According to DFT (LDA), KNiSbBr2Cl4 (space group C2) has a maximum atom-resolved spin moment of 1.416 μ_B and a hole effective mass (harmonic mean over directions) of 3.590 m_0.
According to DFT-r2SCAN, KCd2Hg2As3 (space group R-3m) has a formation enthalpy of -0.23 eV/atom.
According to DFT-HSE06, CsYHgSe3 (space group Cmcm) has a calculated minimum direct band gap of 2.372 eV. When it is measured, the band gap is 2.54 eV (orthorhombic, single crystal, (001) face, measured on (001) crystal face).
According to DFT-r2SCAN, NaLi2CrO4 (space group I-42m) (at 10 GPa) has a net magnetic moment μ of 0.12 μ_B/atom.
At the DFT (LDA) level, Ga4Al2P3As3 (space group Pm) (+2.4% uniaxial strain along [100]) shows a hole effective mass (harmonic mean over directions) of 0.156 m_0.
At the DFT (LDA) level, SrBa2Te3 (space group P-3m1) (on the lattice of SrPb2Te3) shows a hole effective mass (harmonic mean over directions) of 0.304 m_0.
According to DFT-r2SCAN, BaCuPSe4 (space group I-4) has a theoretical density of 4.335 g cm⁻³, a mean nearest-neighbour (NN) spacing of 2.409 Å, a unit cell dimension a of 7.223 Å, a c-axis lattice parameter of 8.043 Å and an average distance from the Se site to its 2 nearest neighbors of 2.313 Å.
At the DFT-HSE06 level, Mn2FeCo (space group Imm2) shows a net magnetic moment μ of 2.89 μ_B/atom.
According to PET-OMAD-S (machine-learned potential), ScSbTe (space group P4/nmm) has a formation enthalpy of -0.91 eV/atom.
At the WC level, AuSn4InSb4 (space group P2) shows a V/N of 27.0 A^3/atom.
According to DFT-r2SCAN, zinc orthosilicate-V (-3% biaxial strain in the (001) plane) has an elastic strain energy of 18.13 meV per atom and an average in-plane normal stress (+ tensile, − compressive) of -10.36 GPa.
According to AM05, FePdNi (space group I4mm) has a calculated band-gap energy of 0.00 eV.